First-principles data

According to GGA-PBEsol, Nb randomly substituted for Ir in cubic Ir (Fm-3m) (2.9 per 100 lattice sites) has a Fermi-level DOS per atom of 0.88 states/(eV atom).

At the r2SCAN on PBEsol geometries level, Ag randomly substituted for W in cubic W (Im-3m) (6.0 per 100 lattice sites) shows a Fermi-level DOS per atom of 0.44 states/(eV atom).

At the PBEsol + non-self-consistent spin-orbit coupling on rescaled r2SCAN geometries level, an unsupported 2.95-nm-thick nanosheet with (10-11) faces, made of hexagonal Re (P63/mmc) (28 atomic layers, both faces Re-terminated and cut 0.35 Å above the next layer) shows a Fermi-level DOS per atom of 0.765 states/(eV atom).

According to PBEsol + non-self-consistent spin-orbit coupling on rescaled r2SCAN geometries, an unsupported 0.43-nm-thick nanosheet with (100) faces, made of tetragonal W2N (I41/amd) (2 atomic layers) has a Fermi-level DOS per atom of 0.796 states/(eV atom).

At the LDA on PBEsol geometries level, antisite disorder in FeSi2 (P4/mmm) (long-range order parameter 0.74, where 1 is ordered and 0 random, begun with parallel moments) (remark: not fully relaxed) shows a Fermi-level DOS per atom of 0.46 states/(eV atom) and a total energy per atom referenced to the perfect lattice of 0.208 eV per atom.

At the RPBE on rescaled r2SCAN geometries level, a free-standing 0.74 nm diameter [10-10] nanowire of Pd2Al3 (P-3m1) (20 atoms per repeat, as Al12Pd8) (remark: partly reconstructed from the ideal cut; a lower structure may have been missed) shows a Fermi-level DOS per atom of 0.581 states/(eV atom).

At the r²SCAN level, an unsupported 4.09-nm-thick nanosheet with (110) faces, made of tetragonal WSi2 (I4/mmm) (18 atomic layers) shows a Fermi-level DOS per atom of 0.181 states/(eV atom).

At the PBEsol on rescaled r2SCAN geometries level, a free-standing 0.49 nm thick (111) film of Nb3Al (Pm-3n) (7 atomic layers, both faces Al-terminated) shows a Fermi-level DOS per atom of 0.961 states/(eV atom).

According to r²SCAN, an unsupported 1.08-nm-thick nanosheet with (0001) faces, made of hexagonal Os (P63/mmc) (5 atomic layers, with 7.7 F atoms/nm² adsorbed in an ordered layer on the top face) has an electronic density of states D(EF) per atom of the conducting material of 0.828 states/(eV atom).

According to GGA-PBEsol, Re randomly substituted for Ta in cubic Ta (Im-3m) (3.0 per 100 lattice sites) has a Fermi-level DOS per atom of 1.2 states/(eV atom).

At the LDA on PBEsol geometries level, amorphous Ni54Al36O10 (a-Ni54Al36O10) (melt-quenched) (remark: its elements have begun to separate, so it may depend on the cell's size; a learned potential made the glass) shows a g(EF) of 0.56 states/(eV atom).

At the r²SCAN level, an unsupported 2.97-nm-thick nanosheet with (111) faces, made of cubic OsSi (Pm-3m) (35 atomic layers, both faces Si-terminated) shows a Fermi-level DOS per atom of 0.153 states/(eV atom).

According to RPBE on rescaled r2SCAN geometries, an unsupported 3.1-nm-thick nanosheet with (110) faces, made of cubic PtAl (P213) (54 atomic layers, both faces Al-terminated and cut 0.65 Å above the next Al/Pt layer) has a Fermi-level DOS per atom of 0.249 states/(eV atom).

According to RPBE on rescaled r2SCAN geometries, an unsupported 1.06-nm-thick nanosheet with (100) faces, made of cubic TiN (Fm-3m) (5 atomic layers, with 5.6 Cl atoms/nm² adsorbed in an ordered layer on the top face) has an electronic density of states D(EF) per atom of the conducting material of 0.487 states/(eV atom).

According to PBEsol + non-self-consistent spin-orbit coupling on rescaled r2SCAN geometries, a freestanding 0.94-nm-diameter nanowire oriented along the [001] direction of tetragonal Al3Hf (I4/mmm) (D022 structure, 36 atoms per repeat, as Al27Hf9) (remark: partly reconstructed from the ideal cut; a lower structure may have been missed) has a Fermi-level DOS per atom of 0.535 states/(eV atom).

According to GGA-PBEsol, randomly placed Cu atoms on Zr sites in ZrN (Fm-3m) (2.9 per 100 lattice sites, or 6% of the Zr sites) has a Fermi-level DOS per atom of 0.31 states/(eV atom).

At the GGA-PBEsol level, W randomly substituted for Al in cubic Al3Sc (Pm-3m) (2.9 per 100 lattice sites, or 4% of the Al sites) shows a Fermi-level DOS per atom of 0.37 states/(eV atom).

According to LDA on PBEsol geometries, amorphous W48B12N40 (melt-quenched) (remark: some light atoms bonded to each other; not fully relaxed; a learned potential made the glass) has a g(EF) of 0.37 states/(eV atom).

At the GGA-PBEsol level, Ta randomly substituted for Hf in cubic HfN (Fm-3m) (12.0 per 100 lattice sites, or 24% of the Hf sites) shows a Fermi-level DOS per atom of 0.31 states/(eV atom).

At the r2SCAN on PBEsol geometries level, Al randomly substituted for Si in cubic CoSi2 (Fm-3m) (12.1 per 100 lattice sites, or 18% of the Si sites) shows a Fermi-level DOS per atom of 0.47 states/(eV atom).

At the PBEsol on rescaled r2SCAN geometries level, an unsupported 0.2-nm-thick nanosheet with (11-20) faces, made of trigonal Cu2Al3 (P-3m1) (1 atomic layer) shows a Fermi-level DOS per atom of 0.576 states/(eV atom).